Simulation summary

InSe [I4/mcm, #140]; PBEsol; formation energy per atom: -0.4 eV atom⁻¹ [lab value: InSe (phase not stated): formation enthalpy -118 kJ/mol (powder, 298.15 K, uncertainty 13 kJ/mol, auxiliary data not documented, oxygen combustion calorimetry)]
AlYO3 [R3m, #160]; MACE-MPA-0+D3(BJ) (machine-learned potential); formation energy per atom: -3.1 eV atom⁻¹ [lab value: AlYO3 (perovskite, Pnma): formation enthalpy -1813.4 kJ/mol (298 K)]
Ge7S2Se5 [Immm, #71]; PET-MAD-S 1.6 (machine-learned potential); formation energy per atom: -0.1 eV atom⁻¹
AlSc2N3 [C2/c, #15]; MACE-MPA-0 (machine-learned potential); formation energy per atom: -1.6 eV atom⁻¹
GaInYN3 [C2/m, #12]; PBE; formation energy per atom: -0.4 eV atom⁻¹
ScNa3F6 [Fm-3m, #225]; PBEsol; formation energy per atom: -3.1 eV atom⁻¹
GaAlIn4N6 [Cm, #8]; r2SCAN; formation energy per atom: -0.4 eV atom⁻¹
Al4PAs3 [Cc, #9]; SCAN (remark: doubtful: it includes the strain energy of another functional's geometry); formation energy per atom: -0.6 eV atom⁻¹
ZnCdMgTe3 [P3m1, #156]; RPBE+D3 (remark: doubtful: it includes the strain energy of another functional's geometry); formation energy per atom: -0.5 eV atom⁻¹
Ge2VBiS5 [P3m1, #156]; SevenNet-0 (machine-learned potential) (remark: doubtful: it includes the strain energy of another functional's geometry); formation energy per atom: -0.3 eV atom⁻¹
CoCaP2O7 [P-1, #2]; PBE+U; formation energy per atom: -2.7 eV atom⁻¹
PtTiRb4Br12 [P-3m1, #164]; PBE (remark: doubtful: it includes the strain energy of another functional's geometry); formation energy per atom: -1.3 eV atom⁻¹
NiPtSi4 [R-3m, #166]; WC (remark: doubtful: it includes the strain energy of another functional's geometry); formation energy per atom: -0.4 eV atom⁻¹
Zn5S4Te [I-4m2]; PBEsol; formation energy per atom: -0.7 eV atom⁻¹
VLiNaO2 [Cm, #8]; PBE; formation energy per atom: -1.7 eV atom⁻¹
TaLaBa2O6 [C2/m, #12]; TPSS (remark: doubtful: it includes the strain energy of another functional's geometry); formation energy per atom: -3.1 eV atom⁻¹
InAl2SbAs2 [Imm2]; PBEsol; formation energy per atom: -0.2 eV atom⁻¹
Al2Ga3InP6 [P-4m2, #115]; LDA (remark: doubtful: it includes the strain energy of another functional's geometry); formation energy per atom: -0.4 eV atom⁻¹
In6P4AsSb [Cm, #8]; PBE; formation energy per atom: -0.2 eV atom⁻¹
K2TaNbO6 [Pmm2]; PBEsol; formation energy per atom: -2.7 eV atom⁻¹
Ga6AlP3As4 [R3m]; SevenNet-l3i5 (machine-learned potential); formation energy per atom: -0.4 eV atom⁻¹
Sn2Au3Co3 [Amm2, #38]; PBEsol; formation energy per atom: 0.2 eV atom⁻¹
HfBaO2F2 [R3m, #160]; r2SCAN (remark: doubtful: it includes the strain energy of another functional's geometry); formation energy per atom: -3.7 eV atom⁻¹
Si3Ge5 [P-43m, #215]; MACE-MPA-0 (machine-learned potential); formation energy per atom: 0.0 eV atom⁻¹
Ga2TlLa3Pb3 [P3, #143]; PET-OMAD-S (machine-learned potential); formation energy per atom: -0.5 eV atom⁻¹
Mo2ZrHfO8 [Pmmm, #47]; PBEsol; formation energy per atom: -2.6 eV atom⁻¹
Co2Cu [P4/mmm]; PBEsol; formation energy per atom: 0.8 eV atom⁻¹
MgSiSb2 [R3m]; PBE; formation energy per atom: 0.1 eV atom⁻¹
PtHfSe4 [P2/m, #10]; optB88-vdW (remark: doubtful: it includes the strain energy of another functional's geometry); formation energy per atom: -0.8 eV atom⁻¹
WTiK2O6 [P4/mmm, #123]; r2SCAN; formation energy per atom: -2.6 eV atom⁻¹
Ni9Sr4O17 [C2, #5]; PBE+U; formation energy per atom: -1.5 eV atom⁻¹
AgInSi2O6 [I-42m, #121]; r2SCAN; formation energy per atom: -1.9 eV atom⁻¹